α-cristobalite SiO2(101) with 4.9 single silanols per nm², O atom (in C3H9OSi; bonded to C and Si; accepting an H bond from O) of the adsorbed product of the step O-SiMe3* + H2O2 → O-SiMe2(OMe)* + H2O (earlier: SiMe3(NMe2) binds at O-H and loses NMe2 as HNMe2), coverage 0.61 per nm² / HSE06 ΔSCF on r2SCAN+rVV10 geometries (remark: not checked against measurements; the product may have lower forms) / core-level O 1s binding-energy shift (relative to O bonded to H and O in gaseous H2O2): -2.73 eV
amorphous HfO2 with 6.7 OH per nm², O atom (bonded to C and Si, and to Hf of the surface) of intact adsorbed SiMe3(OEt), coverage 0.84 per nm² / PBEsol ΔSCF on r2SCAN+rVV10 geometries (remark: not checked against measurements; one small patch, and a learned potential made the glass) / core-level O 1s binding-energy shift (relative to O bonded to C and Si in gaseous SiMe3(OEt)): -0.32 eV
o-Hf0.5Zr0.5O2(100) on a-SiO2, O atom (bonded to 2 Zr at 2.04 to 2.17 Å and 1 Hf at 2.15 Å; 2.4 Å from the defect's centre; 1.9 Å into the orthorhombic Hf0.5Zr0.5O2 from the interface) at interstitial H (charge -1; 0.4 Å into the amorphous SiO2 from the interface) in a stack / HSE06 ΔSCF (remark: atoms' shifts narrowly missed their lab check; one small model of the interface; the alloy is an ordered stand-in) / core-level O 1s binding-energy shift (relative to the same atom without the defect): -0.32 eV
diamond cubic elemental silicon, Al_Si-O_i, charge -1, atom: O with 1 Si at 1.59 Å and 1 Al at 1.69 Å, part of the defect / PBEsol ΔSCF on r2SCAN geometries (remark: such values missed their lab check; one k-point can split like atoms by about 0.3 eV) / core-level O 1s binding-energy shift (relative to interstitial O at charge 0): -1.29 eV
bare (001) surface of C54-TiSi2, O atom (bonded to 2 Si and Ti of the surface) of reacted O2 (split into 2 × O (on Si and Ti)), adsorbed at a surface density of 0.64 × 10¹⁴ per cm² / RPBE ΔSCF on r2SCAN+rVV10 geometries (remark: not checked against measurements; the thin slab distorts; the surface is metastable, as it has a lower form; other products may be lower) / core-level O 1s binding-energy shift (relative to O bonded to 2 H in gaseous H2O, after adding the adsorbate-free surface's work function): -4.89 eV
m-phase HfO2(001) on an amorphous SiO2 layer, O atom (bonded to 1 H at 0.96 Å and 2 Hf at 2.10 to 2.15 Å; bonded to the added H; 0.5 Å into the monoclinic HfO2 from the interface) at interstitial H (charge +1; 0.4 Å into the amorphous SiO2 from the interface) in a stack / HSE06 ΔSCF (remark: atoms' shifts narrowly missed their lab check; one small model of the interface) / core-level O 1s binding-energy shift (relative to the mean line inside the monoclinic HfO2 without the defect): 2.08 eV
monoclinic gallia, Si_Ga-O_i, charge +1, on the Ga site with 4 O at 1.84 to 1.87 Å and the O site with 3 Ga at 1.84 to 1.94 Å, atom: O with 1 O at 1.44 Å and 2 Ga at 1.93 Å, bonded to the defect's own O / HSE06 ΔSCF on r2SCAN geometries (remark: such values missed their lab check) / core-level O 1s binding-energy shift (relative to the same site in the perfect crystal): 2.59 eV / core-level O 1s binding-energy shift (relative to the mean over O's sites in the perfect crystal): 2.36 eV
a-Al2O3 on a-InGaZnO4, O atom (bonded to 3 Al at 1.78 to 1.82 Å; 2.9 Å from the defect's centre; 1.5 Å into the amorphous Al2O3 from the interface) at an O vacancy with added N (charge 0; spin moment 1 μB; 0.6 Å into the amorphous InGaZnO4 from the interface) in a stack / HSE06 ΔSCF (remark: atoms' shifts narrowly missed their lab check; one small model of the interface; the mean of any spin-split line) / core-level O 1s binding-energy shift (relative to the same atom without the defect): -0.09 eV
bare W(110), O atom (bonded to C, and to W of the surface) of intact adsorbed Mo(CO)6, coverage 0.88 per nm² / r2SCAN ΔSCF on r2SCAN+rVV10 geometries (remark: not checked against measurements; at best metastable, as a reacted form is lower) / core-level O 1s binding-energy shift (relative to O bonded to C in gaseous hexacarbonylmolybdenum, after adding the adsorbate-free surface's work function): -4.27 eV / initial-state part of the O 1s shift (relative to O bonded to C in gaseous hexacarbonylmolybdenum, after adding the adsorbate-free surface's work function): -1.22 eV / final-state (screening) part of the O 1s shift (relative to O bonded to C in gaseous hexacarbonylmolybdenum, after adding the adsorbate-free surface's work function): -3.05 eV
amorphous In-Zn-O with In:Zn = 1:2, O atom (neighbours Zn at 1.99 Å (which has 4 O), Zn at 2.01 Å (4 O), In at 2.14 Å (5 O), In at 2.31 Å (6 O); 2.35 Å from the defect) at interstitial H (charge -1; as H on metal; nearest metals Zn at 1.5 Å, In at 2.2 Å, Zn at 2.5 Å, In at 2.6 Å and Zn at 2.8 Å) / LAK ΔSCF on r2SCAN geometries (remark: not checked against measurements; a learned potential made the glass; usually not the lowest form at this charge; includes a lasting rearrangement of the glass; without the cell's charged background, about 0.2 eV higher per unit of positive charge) / core-level O 1s binding-energy shift (relative to its element's mean in the defect-free film): -0.03 eV
a-Al2O3 on monolayer WSe2, O atom (bonded to 1 H at 0.96 Å and 1 Al at 1.76 Å with an angle of 114°; 1.1 Å into the amorphous Al2O3 from the interface) in a stack / r2SCAN ΔSCF on HSE06+D3(BJ) geometries (remark: atoms' shifts narrowly missed their lab check; one small model of the interface) / core-level O 1s binding-energy shift (relative to the mean line inside the amorphous Al2O3): -0.26 eV
Al2O3 on In0.5Ga0.5As(001) with cation termination, O atom (bonded to 3 Al at 1.72 to 1.86 Å; 1.7 Å into the amorphous Al2O3 from the interface) in a stack / PBEsol ΔSCF on HSE06 geometries (remark: atoms' shifts narrowly missed their lab check; one small model of the interface; the alloy is an ordered stand-in) / core-level O 1s binding-energy shift (relative to the mean line inside the amorphous Al2O3): -1.09 eV / initial-state part of the O 1s shift (relative to the mean line inside the amorphous Al2O3): -0.90 eV / final-state (screening) part of the O 1s shift (relative to the mean line inside the amorphous Al2O3): -0.19 eV
clean NiSi(010) slab (Miller indices referred to the Pnma cell with b shortest), O atom (bonded to Si and 2 Ni of the surface) of reacted O3 (split into O (on Si) and 2 × O (on Ni and Si)), adsorbed at a surface density of 0.89 × 10¹⁴ per cm² / r2SCAN ΔSCF on r2SCAN+rVV10 geometries (remark: not checked against measurements; the thin slab distorts; the surface is metastable, as it has a lower form; other products may be lower) / core-level O 1s binding-energy shift (relative to O bonded to O in gaseous O3, after adding the adsorbate-free surface's work function): -6.74 eV / initial-state part of the O 1s shift (relative to O bonded to O in gaseous O3, after adding the adsorbate-free surface's work function): -2.60 eV / final-state (screening) part of the O 1s shift (relative to O bonded to O in gaseous O3, after adding the adsorbate-free surface's work function): -4.14 eV
amorphous InGaZnO4 of low density (4.75 g/cm³), O atom (neighbours Ga at 1.84 Å (which has 3 O), Zn at 1.87 Å (4 O), Zn at 1.92 Å (4 O); 2.97 Å from the defect) at an O vacancy holding one H (charge -1; as H on metal; the missing O was bonded to 1 Ga and 3 Zn; nearest metals Ga at 1.7 Å, Zn at 1.8 Å, Zn at 2.1 Å, Ga at 3.7 Å and In at 3.7 Å) / LAK ΔSCF on r2SCAN geometries (remark: not checked against measurements; a learned potential made the glass; it may ionize in a larger cell; metals trap two of the electrons, and in HSE06 such forms are almost never as stable as charge +1; without the cell's charged background, about 0.2 eV higher per unit of positive charge) / core-level O 1s binding-energy shift (relative to its element's mean in the defect-free film): -0.87 eV
monoclinic ZrO2(010) between TiN(001) electrodes with 5.5 more O per nm², O atom (bonded to 1 Ti at 1.98 Å and 2 Zr at 2.04 to 2.17 Å; 2.5 Å from the defect's centre; 1.9 Å into the monoclinic ZrO2(010) from the electrode's outer plane) at an O vacancy (2.0 Å into the monoclinic ZrO2(010) from the electrode's outer plane) in a stack / LAK ΔSCF on r2SCAN geometries (remark: atoms' shifts narrowly missed their lab check; one small model of the interface; includes a wider rearrangement of the stack; atoms move off their sites; the defect has rebonded away from its first site) / core-level O 1s binding-energy shift (relative to the same atom without the defect): 0.51 eV
amorphous Al2O3 between Ru(0001) electrodes, O atom (bonded to 2 Al at 1.74 to 1.79 Å and 1 Ru at 2.11 Å; 2.1 Å into the amorphous Al2O3 from the electrode's outer plane) in a stack / PBEsol ΔSCF on r2SCAN geometries (remark: atoms' shifts narrowly missed their lab check; one small model of the interface; the stack has a lower, rebuilt form; the shift's zero is unsure by a few tenths of an eV) / core-level O 1s binding-energy shift (relative to the mean line 3 to 5.5 Å from the metal in the amorphous Al2O3): -0.80 eV / initial-state part of the O 1s shift (relative to the mean line 3 to 5.5 Å from the metal in the amorphous Al2O3): 0.22 eV / final-state (screening) part of the O 1s shift (relative to the mean line 3 to 5.5 Å from the metal in the amorphous Al2O3): -1.02 eV
Al2O3-covered GaN(0001), O atom (bonded to 3 Al at 1.84 to 1.90 Å; 4.2 Å from the defect's centre; 5.3 Å into the amorphous Al2O3 from the interface at the N face (000-1) of GaN) at an O vacancy (charge +2; 4.8 Å into the amorphous Al2O3 from the interface at the Ga face (0001) of GaN) in a stack / r2SCAN ΔSCF on HSE06 geometries (remark: atoms' shifts narrowly missed their lab check; one small model of the interface; the glass has partly ordered; includes a wider rearrangement of the stack) / core-level O 1s binding-energy shift (relative to the same atom without the defect): 1.09 eV
amorphous Ga-Zn-O with Ga:Zn = 1:1, O atom (of a hydroxyl; neighbours Zn at 2.05 Å (which has 4 O), Zn at 2.05 Å (4 O), Ga at 2.19 Å (5 O); H at 0.977 Å; 0.98 Å from the defect) at interstitial H (charge +1; as a hydroxyl; nearest metals Zn at 2.4 Å, Zn at 2.4 Å, Zn at 2.5 Å, Ga at 2.6 Å and Ga at 2.7 Å) / r2SCAN ΔSCF (remark: a learned potential made the glass; includes a lasting rearrangement of the glass; without the cell's charged background, about 0.2 eV higher per unit of positive charge) / core-level O 1s binding-energy shift (relative to its element's mean in the defect-free film): 1.05 eV
am-In2O3, O atom (neighbours In at 2.03 Å (which has 5 O), In at 2.21 Å (5 O), In at 2.29 Å (6 O), In at 2.29 Å (6 O); 2.66 Å from the defect) at an O vacancy holding one H (charge +1; as H on metal; the missing O was bonded to 4 In; nearest metals In at 1.9 Å, In at 2.2 Å, In at 2.3 Å, In at 2.5 Å and In at 3.7 Å) / LAK ΔSCF on r2SCAN geometries (remark: not checked against measurements; a learned potential made the glass; without the cell's charged background, about 0.2 eV higher per unit of positive charge) / core-level O 1s binding-energy shift (relative to its element's mean in the defect-free film): 0.58 eV
a-HfO2 on a-InGaZnO4, O atom (bonded to 3 Ga at 1.88 to 2.00 Å; 2.9 Å from the defect's centre; 4.8 Å into the amorphous InGaZnO4 from the interface) at an O vacancy (charge 0; 6.5 Å into the amorphous InGaZnO4 from the interface) in a stack / HSE06 ΔSCF (remark: atoms' shifts narrowly missed their lab check; one small model of the interface) / core-level O 1s binding-energy shift (relative to the mean line inside the amorphous InGaZnO4 without the defect): 0.72 eV
a-InGaZnO (In:Ga:Zn = 4:2:3), O atom (of a hydroxyl; neighbours In at 2.22 Å (which has 6 O), In at 2.29 Å (6 O), In at 2.36 Å (7 O); H at 0.971 Å; 0.97 Å from the defect) at interstitial H (charge +1; as a hydroxyl; nearest metals In at 2.7 Å, Ga at 2.7 Å, In at 2.8 Å, In at 2.8 Å and Ga at 3.2 Å) / HSE06 ΔSCF on r2SCAN geometries (remark: a learned potential made the glass; without the cell's charged background, about 0.2 eV higher per unit of positive charge) / core-level O 1s binding-energy shift (relative to its element's mean in the defect-free film): 1.98 eV
wurtzite ZnO (P63mc), Ag on Zn's site next to interstitial H, charge 0, atom: O with 3 Zn at 1.92 to 1.95 Å and 1 Ag at 2.20 Å, 2.2 Å from the defect / r2SCAN ΔSCF (remark: such values missed their lab check) / core-level O 1s binding-energy shift (relative to the perfect crystal): -0.53 eV / initial-state part of the O 1s shift (relative to the perfect crystal): -0.36 eV / final-state (screening) part of the O 1s shift (relative to the perfect crystal): -0.17 eV
amorphous In-Ga oxide (In:Ga = 1:1), O atom (neighbours Ga at 1.79 Å (which has 4 O), Ga at 1.89 Å (3 O), Ga at 2.00 Å (5 O); 2.77 Å from the defect) at an O vacancy holding one H (charge +1; as H on metal; the missing O was bonded to 2 In and 2 Ga; nearest metals In at 2.2 Å, Ga at 2.4 Å, Ga at 2.4 Å, In at 2.8 Å and Ga at 3.4 Å) / r2SCAN ΔSCF (remark: not checked against measurements; a learned potential made the glass; without the cell's charged background, about 0.2 eV higher per unit of positive charge) / core-level O 1s binding-energy shift (relative to its element's mean in the defect-free film): 0.49 eV
a-HfO2 on a-InGa3Zn2O8, O atom (bonded to 2 Ga at 1.86 to 1.98 Å and 1 In at 2.22 Å; 2.5 Å from the defect's centre; 2.4 Å into the amorphous InGa3Zn2O8 from the interface) at an O vacancy (charge +2; 2.5 Å into the amorphous InGa3Zn2O8 from the interface) in a stack / PBEsol ΔSCF on HSE06 geometries (remark: atoms' shifts narrowly missed their lab check; one small model of the interface; includes a wider rearrangement of the stack) / core-level O 1s binding-energy shift (relative to the mean line inside the amorphous InGa3Zn2O8 without the defect): 0.03 eV / initial-state part of the O 1s shift (relative to the mean line inside the amorphous InGa3Zn2O8 without the defect): 0.18 eV / final-state (screening) part of the O 1s shift (relative to the mean line inside the amorphous InGa3Zn2O8 without the defect): -0.15 eV
Ir(111), with a quarter layer of O in fcc hollows (2×2), O atom (bonded to S, and to Ir of the surface; one of 2 alike) of intact adsorbed SO2, coverage 0.98 per nm² / PBEsol ΔSCF on r2SCAN+rVV10 geometries (remark: not checked against measurements; a bond of the surface opens) / core-level O 1s binding-energy shift (relative to O bonded to S in gaseous SO2, after adding the adsorbate-free surface's work function): -3.58 eV
(001) silicon with HfO2 over an interlayer of SiO2, O atom (bonded to 2 Si at 1.59 to 1.67 Å with an angle of 138°; 1.6 Å from the defect's centre; 0.1 Å into the Si from the Si/SiO2 interface at the channel's lower face) at a Si dangling bond (backed by two Si and one O) (charge +1; 1.0 Å into the Si from the Si/SiO2 interface at the channel's lower face) in a stack / HSE06 ΔSCF (remark: atoms' shifts narrowly missed their lab check; one small model of the interface; includes this model's interface dipole) / core-level O 1s binding-energy shift (relative to the mean line inside the amorphous SiO2 on the channel's upper face without the defect): -0.47 eV
a-InGaZnO (In:Ga:Zn = 1:3:6), O atom (neighbours Zn at 1.93 Å (which has 4 O), Zn at 1.95 Å (4 O), Zn at 2.01 Å (5 O), In at 2.45 Å (4 O); 3.71 Å from the defect) at an O vacancy holding one H (charge -1; as H on metal; the missing O was bonded to 1 In, 1 Ga and 2 Zn; nearest metals Ga at 1.9 Å, Zn at 2.0 Å, Zn at 2.3 Å, In at 2.9 Å and Zn at 3.5 Å) / r2SCAN ΔSCF (remark: not checked against measurements; a learned potential made the glass; it may ionize in a larger cell; metals trap two of the electrons, and in HSE06 such forms are almost never as stable as charge +1; without the cell's charged background, about 0.2 eV higher per unit of positive charge) / core-level O 1s binding-energy shift (relative to its element's mean in the defect-free film): -1.02 eV
a-HfO2 on a-In3GaZn2O8, O atom (bonded to 1 H at 0.98 Å, 1 Ga at 1.93 Å and 1 In at 2.24 Å; bonded to the added H; 6.1 Å into the amorphous In3GaZn2O8 from the interface) at Sn on In's site with added H (charge +2; 4.4 Å into the amorphous In3GaZn2O8 from the interface) in a stack / r2SCAN ΔSCF on HSE06 geometries (remark: atoms' shifts narrowly missed their lab check; one small model of the interface) / core-level O 1s binding-energy shift (relative to the mean line inside the amorphous In3GaZn2O8 without the defect): 2.44 eV
monoclinic HfO2(010) between TiN(001) electrodes with 3.7 more O per nm², O atom (bonded to 1 Ti at 1.97 Å and 3 Hf at 2.10 to 2.82 Å; 3.1 Å from the defect's centre; 2.1 Å into the monoclinic HfO2(010) from the electrode's outer plane) at an N vacancy (in the electrode's outer plane) in a stack / r2SCAN ΔSCF (remark: atoms' shifts narrowly missed their lab check; one small model of the interface; the shift's zero is unsure by a few tenths of an eV) / core-level O 1s binding-energy shift (relative to the mean line 3 to 5.5 Å from the metal in the monoclinic HfO2(010) without the defect): -0.38 eV
a-Al2O3 functionalized with OH at 7.2 groups/nm², O atom (bonded to H and C; donating an H bond to O) of intact adsorbed acetic acid, adsorbed at a surface density of 0.90 × 10¹⁴ per cm² / HSE06 ΔSCF on r2SCAN+rVV10 geometries (remark: not checked against measurements; one small patch, and a learned potential made the glass; the surface is metastable, as it has a lower form) / core-level O 1s binding-energy shift (relative to O bonded to H and C in gaseous AcOH): -0.99 eV
0.5 ML O(3-fold hollow)/Mo(110)-(2×1), O atom (bonded to H and C; donating an H bond to O) of intact adsorbed EtCOOH, adsorbed at a surface density of 0.89 × 10¹⁴ per cm² / r2SCAN ΔSCF on r2SCAN+rVV10 geometries (remark: not checked against measurements) / core-level O 1s binding-energy shift (relative to O bonded to H and C in gaseous EtCOOH, after adding the adsorbate-free surface's work function): -1.50 eV / initial-state part of the O 1s shift (relative to O bonded to H and C in gaseous EtCOOH, after adding the adsorbate-free surface's work function): 1.48 eV / final-state (screening) part of the O 1s shift (relative to O bonded to H and C in gaseous EtCOOH, after adding the adsorbate-free surface's work function): -2.98 eV
ordered Hf0.5Zr0.5O2 (Pc), Al_Zr-H_i, polar orthorhombic phase, Hf and Zr in alternate (001) planes, charge 0, atom: O with 1 H at 0.98 Å, 1 Al at 1.96 Å, 1 Hf at 2.38 Å and 1 Zr at 2.45 Å, 1.0 Å from the defect / PBEsol ΔSCF on r2SCAN geometries (remark: such values missed their lab check) / core-level O 1s binding-energy shift (relative to the same site in the perfect crystal): 1.67 eV / core-level O 1s binding-energy shift (relative to the mean over O's sites in the perfect crystal): 1.44 eV